DFT results

At the HSE06 level, 2H-copper aluminum oxide (P63/mmc) shows a calculated smallest direct gap of 3.94 eV and a calculated band gap with SOC of 3.50 eV.
According to r2SCAN, HoNiP (P63/mmc) (remark: metallic, and in good metals electrons carry most of the heat) has an electronic part of the thermal conductivity at 300 K derived from the electrical resistivity via the W–F law of 25 W/m-K, a B/G ratio of 1.96, a longitudinal wave velocity of 5.18 km/s, a v_t of 2.85 km/s, a mean sound speed of 3.18 km/s, a Debye temp. of 372 K and a κ_L,min of 0.94 W/m-K.
According to r2SCAN shifted to the HSE06 gap, LiAcOsH6 (P-6m2) has a calculated energy difference ΔE (absorption onset minus band gap) of 0.61 eV, a direct-transition absorption onset at α = 10 × 10⁴ cm⁻¹ of 2.51 eV, an absorption coefficient at 589 nm from direct transitions of 5.1 per μm and a photovoltaic efficiency limit of a 0.5 μm film from direct optical transitions of 16.2 %.
At the r2SCAN shifted to the HSE06 gap level, aluminate sodalite Sr4Al6O12Se shows a long-wavelength refractive index of 1.66, a high-frequency dielectric constant of 2.76, a refractive index at a wavelength of 589 nm of 1.69, a ν_d of 30, a direct-transition absorption onset at α = 1 × 10⁴ cm⁻¹ of 4.15 eV and a calculated energy difference ΔE (absorption onset minus band gap) of 0.03 eV.
At the r2SCAN+U+rVV10 level, K2Tl2CrCl6 (C2/m) shows a V_zz at the Cr nucleus of -5.70 ×10²¹ V/m², an asymmetry parameter η of the Cr EFG tensor of 0.05, a size of the Cr NMR quadrupolar coupling C_Q of 20.7 MHz and a highest pure quadrupole resonance frequency of chromium of 10.3 MHz.
According to r2SCAN shifted to the HSE06 gap, NaMn(SeO4)2 (C2/m) has a long-wavelength refractive index of 1.80, a high-frequency dielectric constant of 3.24, a refractive index at a wavelength of 589 nm of 1.84, a long-wavelength birefringence of 0.053, a birefringence at a wavelength of 589 nm of 0.061 and a ν_d of 27.
According to r2SCAN+rVV10, SnTeSe (Pnma) has a total solar absorptance of an opaque surface of 51 %, a visible transmittance T_vis at a film thickness of 10 nm of 33 %, a hyperbolic window width of 0.00 eV and a mean interband ε″ (800–2500 nm) of 22.
According to r2SCAN+rVV10, Rb2NaZn2H5C4O14 (P21/c) has an electron effective mass of 0.67 m_e.
At the r2SCAN level, Sr4Au3Sn (Pmm2) shows an unscreened Drude plasma energy of 3.17 eV, a minimum Drude plasma frequency over polarization directions of 2.22 eV, a lowest plasmon energy of 10.21 eV, a plasmonic quality factor −ε_1/ε_2 at 633 nm of 0.25, a total solar absorptance of an opaque surface of 47 % and a visible transmittance T_vis at a film thickness of 10 nm of 46 %.
At the r2SCAN level, Nb3W2Mo3 (Immm) shows a C44 of 145 GPa, a C55 of 88.0 GPa and a C66 of 86.6 GPa.
At the r2SCAN+U level, EuAl4 (I4/mmm) shows a mean Eu spin moment together with the spin it induces in its surroundings of 7.08 μ_B.
According to r2SCAN, Mg2Rh4Zn2B (I4/mmm) has an interband imaginary permittivity ε″ at 3 eV of 13 and an interband imaginary permittivity ε″ at 5 eV of 6.1.